Computed values

Q: What does ωB97X-D3(BJ) give for the gas-phase protolysis Co(EtCp)2 + HCOOH → Co(EtCp)(HCOO) + EtCpH (EtCpH: 1-ethylcyclopentadiene)?
A: The bond length r(Co–C) (reactant 1, reacting bond) is 2.08 angstrom, the Co–C Mayer bond order in the first reactant (reacting bond) is 2.16, the Hirshfeld atomic charge on cobalt in reactant 1 is 0.11 e, the H–O interatomic distance for the bond undergoing reaction in the second reactant is 0.97 angstrom and the Mayer bond order in reactant 2 of the H–O bond involved in the reaction is 0.95.

Q: What does ωB97X-V give for the gas-phase ligand-exchange TS for Co(CH2CHCH2)(CO)3 + BCl3 → CoCl(CO)3 + BCl2CH2CHCH2 (step 2 of 2 on the singlet surface)?
A: The r_Co–C (bond cleaved in the reaction) is 2.10 angstrom, the Co–C Mayer BO (bond cleaved in the reaction) is 1.10, the r_B–Cl (bond cleaved in the reaction) is 3.74 angstrom, the B–Cl Mayer BO (bond cleaved in the reaction) is 0.03, the r(Co–Cl) for the bond made in the reaction is 2.26 angstrom and the Mayer bond index of the Co-Cl bond that the reaction creates is 0.88.